Relaxed structures from a DFT study of P on In's site next to Si on In's site in InP (F-43m)

They can include metastable forms and reference structures, such as a clean host or a free molecule. Learned potentials proposed many of the starting structures, and made any amorphous part.

A periodic cell (In126P129Si, charge +3), relaxed in DD-r2SCAN (10.3% exact exchange):
256
Lattice="-11.784 11.784 11.784 11.784 -11.784 11.784 11.784 11.784 -11.784" pbc="T T T"
In 8.858 11.722 -8.852
P 7.359 7.358 -7.36
P 7.414 13.251 -7.412
P 10.311 10.317 -7.341
In 11.779 5.921 -5.922
In 8.821 8.823 -5.871
In 14.711 8.85 -5.904
In 5.916 11.779 -5.912
P 7.353 4.413 -4.412
P 13.255 4.441 -4.439
P 10.312 7.363 -4.417
P 7.36 10.308 -4.414
P 13.257 10.309 -4.408
P 4.439 13.257 -4.439
P 4.423 19.142 -4.424
In 11.779 2.962 -2.959
In 14.746 5.881 -2.953
In 2.959 11.786 -2.959
In 5.892 14.734 -2.951
In 5.89 2.938 -2.934
In 8.832 5.887 -2.944
In 5.877 8.826 -2.945
In 11.789 8.826 -2.935
In 8.836 11.781 -2.936
P 7.378 1.481 -1.47
P 13.245 1.482 -1.478
P 4.37 4.375 -1.465
P 10.311 4.424 -1.473
P 16.238 4.386 -1.481
P 7.344 7.346 -1.473
P 13.273 7.35 -1.471
P 1.476 7.384 -1.474
P 4.421 10.314 -1.476
P 10.309 10.301 -1.471
P 1.481 13.249 -1.477
P 7.361 13.263 -1.474
P 4.41 16.209 -1.473
In 2.907 20.656 -0.08
In 5.93 0.002 -0.001
In 11.778 -0.002 -0.001
In 14.728 2.942 -0.011
In 8.846 2.96 0.012
In 0.005 5.943 0.006
In 5.87 5.876 0.009
In 11.787 5.89 0.001
In 8.827 8.825 -0.006
In 2.954 8.854 0.009
In 0.01 11.784 0.011
In 5.893 11.787 -0.005
In 11.782 11.782 -0.005
In 2.946 14.721 -0.002
In 2.93 2.94 0.073
P 1.233 22.286 1.234
P 16.235 1.467 1.432
P 19.205 4.336 1.426
P 7.375 -1.475 1.474
P 13.252 -1.478 1.477
P 19.13 -1.474 1.476
P 4.439 1.474 1.468
P 10.314 1.48 1.477
P 7.369 4.439 1.489
P 13.264 4.415 1.468
P 1.473 4.455 1.474
P -1.475 7.384 1.478
P 4.429 7.379 1.484
P 10.308 7.364 1.472
P 1.496 10.321 1.497
P 7.364 10.309 1.467
P -1.478 13.249 1.482
P 4.422 13.254 1.477
P 1.47 16.197 1.471
P 4.354 19.209 1.454
In 8.847 0.004 2.946
In 14.743 -0.004 2.924
In 2.903 0.073 2.904
In 0.072 2.94 2.931
In 17.688 2.932 2.928
In 14.74 5.882 2.937
In 11.792 8.83 2.932
In 8.837 11.788 2.92
In -0.003 14.721 2.947
In 5.879 14.743 2.938
In 2.928 17.688 2.929
In -0.081 20.656 2.908
In 11.784 -2.96 2.96
In 17.651 -2.967 2.967
In 5.91 2.967 2.964
In 11.787 2.954 2.95
In 2.967 5.922 2.968
In 8.842 5.922 2.975
In 0.007 8.854 2.956
In 5.909 8.85 2.963
In -2.96 11.786 2.961
In 2.981 11.786 2.983
P 7.351 -4.406 4.408
P 13.249 -4.445 4.444
P 4.351 -1.463 4.352
P 10.315 -1.472 4.417
P 16.2 -1.473 4.42
P 1.467 1.473 4.44
P 7.364 1.471 4.417
P 13.271 1.473 4.402
P -1.466 4.375 4.371
P 4.43 4.436 4.431
P 10.311 4.431 4.433
P 16.22 4.406 4.402
P 1.483 7.379 4.431
P 13.258 7.358 4.413
P -1.477 10.314 4.422
P 10.307 10.316 4.403
P -4.44 13.257 4.44
P 1.476 13.254 4.423
P 7.369 13.256 4.41
P -1.474 16.209 4.411
P 4.407 16.221 4.408
P 1.453 19.209 4.355
P 7.385 7.417 4.476
P 4.483 10.323 4.484
In 5.875 -5.87 5.876
In 11.771 -5.917 5.923
In 17.662 -5.903 5.902
In 14.723 -2.953 5.899
In 8.829 -2.933 5.881
In -0.002 0.002 5.931
In 5.857 0.004 5.858
In 11.794 0.002 5.88
In -2.935 2.938 5.891
In 8.841 2.943 5.895
In 14.741 2.94 5.879
In 2.963 2.967 5.911
In 0.008 5.876 5.871
In 5.909 5.91 5.91
In 11.794 5.898 5.903
In -2.946 8.826 5.878
In 2.962 8.85 5.91
In 8.886 8.887 5.939
In -5.913 11.779 5.917
In -0.006 11.787 5.894
In 11.748 11.756 5.902
In -2.952 14.734 5.893
In 2.937 14.743 5.88
In 8.789 14.721 5.908
In 5.953 11.826 5.954
P 7.339 -1.466 7.34
P -1.474 7.346 7.345
P 7.361 -7.34 7.362
P 4.407 -4.406 7.352
P 10.311 -4.403 7.361
P 16.18 -4.443 7.374
P 13.261 -1.466 7.36
P -1.471 1.481 7.379
P 4.416 1.471 7.365
P 10.313 1.466 7.358
P -4.413 4.413 7.354
P 1.488 4.439 7.37
P 7.369 4.42 7.37
P 13.259 4.41 7.361
P 4.475 7.417 7.386
P 10.316 7.389 7.408
P -4.415 10.308 7.361
P 1.466 10.309 7.365
P -7.413 13.251 7.415
P -1.475 13.263 7.363
P 4.409 13.256 7.37
P 10.174 13.133 7.496
P 7.583 10.467 7.584
In 14.698 -5.912 8.85
In 8.823 -5.847 8.824
In 5.88 -2.933 8.83
In 11.782 -2.925 8.836
In 2.945 0.004 8.848
In 8.825 0 8.826
In 5.894 2.943 8.842
In 11.788 2.928 8.833
In 0.011 2.96 8.848
In -2.945 5.887 8.833
In 2.974 5.921 8.843
In 8.845 5.873 8.846
In 14.729 5.884 8.822
In -5.872 8.823 8.822
In -0.007 8.825 8.828
In 11.816 8.867 8.825
In -2.937 11.781 8.837
In 2.919 11.788 8.838
In 5.907 14.721 8.79
In 11.688 -8.882 8.894
In 5.938 8.887 8.887
In -8.853 11.722 8.859
Si 8.88 11.866 8.881
P 7.495 13.133 10.175
P 10.31 -7.32 10.311
P 7.36 -4.403 10.312
P 4.416 -1.472 10.316
P 10.309 -1.461 10.31
P 1.476 1.48 10.315
P 7.357 1.466 10.313
P -1.474 4.424 10.312
P 4.432 4.431 10.312
P 10.309 4.398 10.31
P -4.418 7.363 10.313
P 1.471 7.364 10.309
P 7.407 7.389 10.317
P 13.222 7.367 10.303
P -7.342 10.317 10.312
P -1.472 10.301 10.31
P 4.402 10.316 10.308
P 10.334 10.577 10.335
P 13.08 -10.468 10.475
P 11.732 -11.731 11.733
In 8.893 -8.882 11.689
In 5.901 11.756 11.749
In 5.922 -5.917 11.772
In 2.959 -2.96 11.785
In 8.835 -2.925 11.783
In 5.879 0.002 11.795
In 8.832 2.928 11.789
In -2.96 2.962 11.78
In 2.949 2.954 11.788
In -5.923 5.921 11.78
In -0.001 5.89 11.788
In 5.902 5.898 11.795
In 11.777 5.859 11.778
In -2.936 8.826 11.79
In 2.931 8.83 11.793
In 8.823 8.867 11.817
P 10.474 -10.468 13.081
P -1.479 1.482 13.246
P 10.302 7.367 13.223
P 4.443 -4.444 13.25
P 1.476 -1.478 13.253
P 7.359 -1.466 13.262
P 4.401 1.473 13.272
P -4.44 4.441 13.256
P 1.467 4.415 13.265
P 7.36 4.41 13.26
P -1.472 7.35 13.274
P 4.412 7.358 13.259
In 8.849 -5.912 14.699
In 5.898 -2.953 14.724
In 2.923 -0.004 14.744
In -0.012 2.942 14.729
In 5.878 2.94 14.742
In -2.954 5.881 14.747
In 2.936 5.882 14.741
In 8.821 5.884 14.73
In -5.905 8.85 14.712
P 7.373 -4.443 16.181
P 4.419 -1.473 16.201
P 1.431 1.467 16.237
P -1.482 4.386 16.24
P 4.401 4.406 16.221
In 5.901 -5.903 17.663
In 2.966 -2.967 17.652
In 2.927 2.932 17.689
P 1.475 -1.474 19.131
P 1.425 4.336 19.207

A periodic cell (In126P129Si, charge +2, net moment 1 μB), relaxed in DD-r2SCAN (10.3% exact exchange):
256
Lattice="-11.784 11.784 11.784 11.784 -11.784 11.784 11.784 11.784 -11.784" pbc="T T T"
In 11.782 11.777 -11.774
In 8.803 11.728 -8.788
P 13.27 7.361 -7.362
P 10.337 10.301 -7.373
In 8.787 8.886 -5.957
In 11.779 5.903 -5.899
In 17.678 5.871 -5.872
P 10.249 7.383 -4.483
P 7.299 10.329 -4.486
P 13.25 4.425 -4.424
P 19.137 4.384 -4.383
P 16.203 7.345 -4.402
In 11.771 2.959 -2.958
In 8.82 5.909 -2.966
In 5.88 8.85 -2.959
In 11.75 8.842 -2.982
In 8.811 11.785 -2.982
In 17.666 2.903 -2.896
In 14.726 5.871 -2.927
In 2.942 11.788 -2.931
In 5.899 14.74 -2.943
P 4.413 4.441 -1.5
P 10.296 4.434 -1.493
P 7.352 7.378 -1.489
P 13.235 7.372 -1.499
P 4.418 10.312 -1.474
P 10.288 10.317 -1.5
P 1.472 13.258 -1.468
P 7.369 13.259 -1.48
P 4.42 16.205 -1.476
P 19.087 1.398 -1.355
P 16.19 4.379 -1.428
In 5.888 0.016 -0.015
In 11.808 0.043 0.033
In 14.686 2.922 0.034
In 20.601 2.927 0.023
In 2.942 2.957 -0.016
In 8.821 2.962 -0.019
In 5.884 5.9 -0.009
In 11.767 5.908 -0.019
In 17.666 5.891 0.007
In 2.944 8.833 0
In 8.829 8.845 -0.009
In 14.714 8.842 -0.014
In 0.004 11.773 0.001
In 5.896 11.786 0
In 11.772 11.787 -0.016
In 2.957 14.725 0.001
In 0.037 17.649 -0.028
In 17.582 -0.092 0.117
P 7.353 -1.467 1.466
P 22.042 1.415 1.489
P 4.415 1.484 1.461
P 10.289 1.482 1.469
P 1.453 4.399 1.472
P 7.358 4.426 1.466
P 13.248 4.44 1.469
P 19.106 4.386 1.486
P 4.413 7.36 1.473
P 10.304 7.371 1.466
P 1.472 10.302 1.474
P 7.37 10.317 1.473
P 13.246 10.315 1.461
P -1.466 13.245 1.477
P 4.427 13.258 1.474
P 1.484 16.195 1.477
P -1.425 19.13 1.458
P 13.387 -1.307 1.636
P 16.037 1.343 1.636
In 2.955 0.007 2.947
In 8.814 0.004 2.941
In -0.025 2.92 2.949
In 11.789 2.941 2.906
In 5.884 2.952 2.939
In 2.932 5.882 2.94
In 8.847 5.883 2.939
In 14.725 5.916 2.941
In -0.007 8.826 2.942
In 5.896 8.834 2.941
In 11.777 8.846 2.939
In -2.942 11.772 2.947
In 2.945 11.784 2.942
In 8.848 11.798 2.94
In -0.001 14.731 2.943
In 5.904 14.737 2.942
In 2.958 17.672 2.947
In 0.036 20.614 2.938
In 5.888 -2.946 2.951
In 11.802 -2.904 2.977
Si 14.688 0.041 2.976
In 17.633 2.928 2.977
P 16.02 -1.291 4.253
P 13.357 1.373 4.283
P 13.256 -4.411 4.416
P 4.418 -1.471 4.426
P 10.291 -1.466 4.418
P 1.478 1.481 4.422
P 7.353 1.476 4.415
P 19.14 1.473 4.416
P -1.472 4.421 4.421
P 4.413 4.422 4.417
P 10.332 4.397 4.411
P 16.196 4.438 4.418
P -4.409 7.371 4.426
P 1.47 7.361 4.417
P 7.372 7.358 4.415
P 13.253 7.377 4.415
P -1.468 10.304 4.421
P 4.421 10.309 4.414
P 10.308 10.317 4.417
P -4.415 13.244 4.422
P 1.471 13.259 4.421
P 7.369 13.259 4.417
P -1.487 16.216 4.416
P 4.426 16.198 4.421
In 14.687 -2.876 5.839
In 17.606 0.043 5.839
In 2.956 -2.953 5.903
In 8.825 -2.957 5.897
In 0.015 0.012 5.899
In 5.885 0.007 5.899
In 11.804 -0.021 5.856
In 8.837 2.939 5.878
In 14.751 2.926 5.856
In -2.937 2.955 5.896
In 2.944 2.965 5.907
In -5.881 5.904 5.897
In 0.006 5.898 5.903
In 5.891 5.891 5.884
In 11.79 5.892 5.878
In -2.925 8.836 5.912
In 2.944 8.839 5.882
In 8.839 8.839 5.884
In -5.885 11.774 5.903
In -0.003 11.785 5.89
In 5.891 11.785 5.882
In 11.765 11.786 5.907
In -2.958 14.735 5.885
In 2.945 14.733 5.89
In 8.832 14.724 5.903
P 16.185 -4.353 7.298
P 10.341 1.469 7.324
P 13.261 4.389 7.324
P -4.437 16.264 7.301
P 10.305 -4.428 7.367
P 1.474 -1.474 7.364
P 7.36 -1.476 7.362
P 13.249 -1.458 7.372
P -1.471 1.478 7.364
P 4.415 1.486 7.375
P 16.188 1.481 7.372
P -4.411 4.425 7.367
P 1.483 4.447 7.397
P 7.365 4.411 7.353
P -7.362 7.37 7.362
P -1.439 7.377 7.401
P 4.415 7.366 7.362
P 10.318 7.365 7.353
P -4.4 10.311 7.382
P 1.475 10.308 7.367
P 7.364 10.315 7.362
P 13.244 10.315 7.375
P 10.283 13.247 7.397
P -7.364 13.255 7.364
P -1.479 13.264 7.36
P 4.421 13.255 7.367
In 11.773 -8.842 8.846
In 8.83 -5.906 8.847
In 14.729 -5.865 8.802
In 5.891 -2.952 8.841
In 11.774 -2.954 8.841
In 2.945 0.004 8.842
In 8.857 -0.008 8.809
In 11.797 2.933 8.821
In 0.004 2.956 8.846
In 5.895 2.956 8.846
In -2.932 5.9 8.847
In 8.862 5.868 8.804
In 14.738 5.873 8.809
In -5.886 8.839 8.841
In 5.899 8.831 8.814
In 11.773 8.834 8.846
In -8.842 11.785 8.842
In 2.938 11.791 8.822
In -5.897 14.764 8.802
In 2.955 5.929 8.878
In 0.043 8.848 8.888
In -2.926 11.788 8.857
In 8.801 11.775 8.878
P 13.246 -10.314 10.316
P 10.291 -7.387 10.327
P 7.359 -4.429 10.315
P 13.255 -4.423 10.304
P 4.416 -1.475 10.306
P 10.309 -1.474 10.309
P 1.476 1.483 10.316
P 7.374 1.46 10.289
P -1.452 4.439 10.327
P 4.428 4.445 10.342
P 10.324 4.406 10.295
P 7.381 7.349 10.272
P -4.409 7.37 10.315
P 13.27 7.355 10.289
P -7.363 10.313 10.306
P 4.422 10.308 10.299
P 10.285 10.302 10.342
P -4.426 13.278 10.285
P 1.469 13.261 10.301
P 1.548 7.427 10.429
P -1.434 10.324 10.356
In 11.777 -5.902 11.781
In 8.834 -2.952 11.783
In 5.9 -0.01 11.773
In 2.953 2.947 11.794
In 8.865 2.908 11.756
In -2.936 2.953 11.781
In -5.886 5.895 11.783
In 0.019 5.912 11.807
In 5.975 5.875 11.774
In -8.828 8.83 11.773
In -2.945 8.848 11.791
In 8.855 8.755 11.774
In 3.037 8.932 11.901
P 7.384 4.371 13.242
P 4.413 -4.407 13.25
P 10.298 -4.435 13.255
P 7.365 -1.477 13.256
P -1.453 1.493 13.256
P 4.419 1.458 13.251
P -4.403 4.432 13.255
P 1.53 4.471 13.273
P -7.362 7.364 13.256
P -1.44 7.408 13.27
P -10.297 10.311 13.251
P 4.658 7.472 13.383
P 7.258 10.071 13.383
In 8.819 -5.907 14.733
In 5.891 -2.943 14.735
In 2.939 -0.009 14.731
In 5.899 2.91 14.722
In 0.026 2.971 14.733
In -2.931 5.91 14.733
In 8.87 5.859 14.65
P 5.975 8.755 14.67
In 3.002 5.927 14.78
P 7.272 7.458 15.968
P 4.417 -1.472 16.21
P 1.465 1.468 16.207
P -1.475 4.417 16.205
P 4.428 4.393 16.195
P -4.426 7.355 16.21
In 5.844 5.943 17.611
In 2.938 -2.94 17.683
In 2.934 2.931 17.683
In -0.01 5.883 17.68
P 1.468 4.417 19.148

A periodic cell (In126P129Si, charge +1), relaxed in DD-r2SCAN (10.3% exact exchange):
256
Lattice="-11.784 11.784 11.784 11.784 -11.784 11.784 11.784 11.784 -11.784" pbc="T T T"
In 11.78 11.781 -11.77
P 10.337 10.294 -7.371
In 8.78 8.849 -5.979
In 11.79 5.894 -5.895
In 17.679 5.865 -5.866
In 8.833 14.727 -5.902
P 10.258 7.377 -4.483
P 7.274 10.332 -4.545
P 13.259 4.419 -4.416
P 19.132 4.375 -4.372
P 16.203 7.345 -4.402
In 11.774 2.956 -2.951
In 8.821 5.908 -2.972
In 11.749 8.843 -2.987
In 5.876 8.853 -3.002
In 8.787 11.771 -3.023
In 17.669 2.89 -2.871
In 14.729 5.87 -2.922
In 5.894 14.745 -2.949
P 13.25 1.48 -1.472
P 10.294 4.436 -1.493
P 4.407 4.454 -1.52
P 7.344 7.386 -1.509
P 13.236 7.377 -1.501
P 4.418 10.311 -1.495
P 10.276 10.322 -1.52
P 1.47 13.259 -1.469
P 7.369 13.254 -1.497
P 4.422 16.211 -1.475
P 16.188 4.38 -1.42
P 19.072 1.38 -1.318
In 5.887 0.017 -0.012
In 11.805 0.045 0.049
In 14.684 2.925 0.049
In 20.599 2.921 0.031
In 2.944 2.968 -0.026
In 8.81 2.968 -0.024
In 5.879 5.909 -0.026
In 11.761 5.919 -0.024
In 17.667 5.89 0.012
In 2.946 8.834 -0.018
In 14.713 8.842 -0.012
In 8.821 8.851 -0.026
In 0.008 11.767 -0.005
In 5.895 11.783 -0.018
In 11.761 11.786 -0.026
In 2.963 14.722 -0.005
In 0.052 17.644 -0.034
In 17.578 -0.124 0.194
P -1.405 19.111 1.449
P 7.351 -1.467 1.469
P 22.039 1.41 1.5
P 4.412 1.491 1.457
P 10.273 1.497 1.465
P 1.453 4.402 1.47
P 7.347 4.438 1.458
P 19.106 4.387 1.491
P 13.232 4.457 1.465
P 4.41 7.364 1.466
P 10.292 7.382 1.458
P 1.478 10.297 1.468
P 7.366 10.32 1.466
P 13.238 10.317 1.457
P -1.456 13.235 1.475
P 4.432 13.251 1.468
P 1.495 16.185 1.475
P 13.372 -1.274 1.658
P 16.004 1.358 1.658
In 2.953 0.012 2.945
In 8.814 0.009 2.941
In -0.028 2.919 2.947
In 5.88 2.961 2.937
In 11.732 2.997 2.904
In 2.932 5.886 2.938
In 8.82 5.91 2.934
In 14.72 5.915 2.941
In -0.002 8.825 2.941
In 5.89 8.84 2.936
In 11.769 8.849 2.937
In -2.936 11.77 2.949
In 2.959 11.77 2.938
In 8.843 11.798 2.938
In 0.037 14.692 2.942
In 5.904 14.731 2.941
In -2.831 17.561 2.86
In 2.96 17.666 2.949
In 0.031 20.608 2.937
In 5.889 -2.947 2.954
In 11.808 -2.895 2.977
In 20.567 -0.083 2.99
Si 14.614 0.115 3.045
In 17.624 2.922 2.977
P 15.937 -1.208 4.197
P 13.262 1.467 4.287
P 13.269 -4.397 4.414
P 4.416 -1.47 4.423
P 10.288 -1.462 4.42
P 1.478 1.485 4.424
P 7.347 1.481 4.413
P 19.126 1.46 4.414
P -1.472 4.421 4.424
P 4.41 4.428 4.42
P 10.29 4.439 4.417
P 16.191 4.441 4.42
P -4.404 7.373 4.427
P 1.472 7.362 4.422
P 7.356 7.374 4.423
P 13.248 7.382 4.413
P -1.461 10.302 4.425
P 4.425 10.305 4.422
P 10.302 10.319 4.42
P -4.412 13.241 4.423
P 1.498 13.232 4.43
P 7.367 13.257 4.422
P -1.427 16.156 4.427
P 4.428 16.191 4.425
P 1.489 19.141 4.423
In 14.694 -2.786 5.786
In 17.516 0.035 5.786
In 2.956 -2.953 5.903
In 8.827 -2.958 5.894
In 0.01 0.008 5.892
In 5.883 0.008 5.896
In 11.794 0 5.858
In 8.824 2.949 5.879
In 14.729 2.936 5.858
In 2.941 2.97 5.911
In -5.881 5.903 5.894
In 0.005 5.897 5.908
In 5.883 5.899 5.894
In 11.781 5.905 5.879
In -2.919 8.834 5.918
In 2.946 8.838 5.894
In 8.831 8.847 5.894
In -5.885 11.774 5.903
In 0.006 11.775 5.902
In 5.892 11.784 5.894
In 11.76 11.789 5.911
In -2.949 14.724 5.889
In 2.954 14.723 5.902
In 8.833 14.724 5.908
P 16.181 -4.329 7.24
P 10.324 1.479 7.329
P 13.251 4.406 7.329
P -4.432 16.255 7.301
P 10.304 -4.431 7.363
P 1.475 -1.472 7.361
P 7.357 -1.479 7.358
P 13.228 -1.45 7.374
P -1.474 1.478 7.355
P 4.413 1.484 7.373
P 16.179 1.501 7.374
P -4.407 4.426 7.363
P 7.357 4.416 7.358
P 1.484 4.453 7.406
P -7.36 7.373 7.358
P -1.43 7.381 7.412
P 4.413 7.37 7.38
P 10.313 7.373 7.358
P -4.399 10.311 7.382
P 1.482 10.305 7.386
P 7.36 10.316 7.38
P 13.245 10.317 7.373
P 4.424 13.247 7.386
P 10.277 13.245 7.406
P -1.473 13.255 7.368
In 11.775 -8.837 8.843
In 8.832 -5.908 8.846
In 14.742 -5.842 8.761
In 5.891 -2.953 8.842
In 11.769 -2.949 8.835
In 2.942 0.005 8.842
In 8.852 -0.011 8.807
In 14.719 0.01 8.838
In 11.794 2.936 8.82
In -0.002 2.954 8.843
In 5.891 2.953 8.848
In -2.93 5.898 8.846
In 8.861 5.869 8.809
In 14.74 5.878 8.807
In -5.886 8.839 8.842
In 5.898 8.831 8.843
In 11.776 8.839 8.848
In -8.843 11.787 8.842
In -5.897 14.764 8.797
In 2.953 5.934 8.902
In 0.055 8.844 8.913
In -2.925 11.784 8.862
In 2.945 11.785 8.853
In 8.795 11.776 8.902
P 13.246 -10.311 10.316
P 10.289 -7.389 10.33
P 7.359 -4.43 10.316
P 13.259 -4.424 10.287
P 4.415 -1.475 10.307
P 10.303 -1.477 10.309
P 1.472 1.484 10.316
P 7.371 1.452 10.286
P -1.449 4.441 10.33
P 4.431 4.435 10.344
P 10.326 4.404 10.296
P 7.388 7.342 10.28
P -4.409 7.37 10.316
P 13.277 7.359 10.285
P -7.363 10.314 10.307
P 4.425 10.305 10.336
P 10.295 10.299 10.344
P -4.432 13.278 10.283
P -1.435 10.326 10.364
P 1.566 7.441 10.466
In 8.869 2.894 11.75
In 11.783 -5.9 11.772
In 8.833 -2.952 11.785
In 5.897 -0.01 11.777
In -2.939 2.947 11.772
In 2.949 2.95 11.798
In -5.886 5.896 11.785
In 0.025 5.914 11.815
In 5.975 5.868 11.783
In -8.829 8.832 11.777
In -2.944 8.846 11.796
In 8.861 8.755 11.783
In 3.069 8.936 11.978
P 7.402 4.35 13.233
P 4.412 -4.406 13.253
P 10.303 -4.435 13.252
P 7.366 -1.476 13.26
P -1.457 1.493 13.254
P 4.418 1.459 13.254
P -4.403 4.426 13.252
P 1.536 4.475 13.284
P -7.362 7.364 13.26
P -1.442 7.408 13.275
P -10.297 10.312 13.254
P 4.714 7.443 13.4
P 7.286 10.016 13.4
In 8.823 -5.908 14.732
In 5.893 -2.943 14.738
In 2.933 -0.007 14.729
In 5.905 2.914 14.721
In 0.026 2.973 14.731
In -2.931 5.907 14.732
In 3.029 5.946 14.774
P 6.061 8.669 14.759
P 7.403 7.326 15.946
P 4.416 -1.471 16.207
P 1.46 1.468 16.208
P -1.476 4.417 16.208
P 4.436 4.393 16.197
P -4.428 7.349 16.212
In 5.88 5.949 17.589
In 2.938 -2.938 17.68
In 2.938 2.935 17.676
In 0.003 5.896 17.666
P 4.417 1.471 19.145
P 1.468 4.42 19.139
